{"compound": "gaseous chd⁺", "system": "doublet, cation of: 1,3-cyclohexadiene", "method": "ωB97X-D3(BJ)", "least positive CH fragment charge (Hirshfeld) [e]": 0.13, "most positive Hirshfeld fragment charge of any CH unit [e]": 0.21, "charge on each CH₂ unit by Hirshfeld partitioning [e]": 0.16, "lowest integrated Hirshfeld spin density on a single CH group": 0.11, "maximum Hirshfeld spin on an individual CH fragment": 0.31, "Hirshfeld spin population per CH₂ group": 0.09}
{"compound": "gaseous CpH⁺", "system": "doublet, cation of: cyclopentadiene", "method": "ωB97X-D3(BJ)", "least positive CH fragment charge (Hirshfeld) [e]": 0.16, "most positive Hirshfeld fragment charge of any CH unit [e]": 0.23, "stockholder (Hirshfeld) charge on the CH₂ group [e]": 0.20, "lowest integrated Hirshfeld spin density on a single CH group": 0.1, "maximum Hirshfeld spin on an individual CH fragment": 0.38, "Hirshfeld Nα − Nβ for the CH₂ group": 0.05}
{"compound": "gaseous pyridine", "method": "ωB97X-D3(BJ)", "least positive CH fragment charge (Hirshfeld) [e]": 0.00, "most positive Hirshfeld fragment charge of any CH unit [e]": 0.08, "Hirshfeld partial charge on nitrogen [e]": -0.19}
{"compound": "gaseous CHF=CH⁻", "system": "singlet, anion of: 2-fluorovinyl radical", "method": "ωB97X-D3(BJ)", "least positive CH fragment charge (Hirshfeld) [e]": -0.56, "most positive Hirshfeld fragment charge of any CH unit [e]": -0.18, "Hirshfeld partial charge on fluorine [e]": -0.26}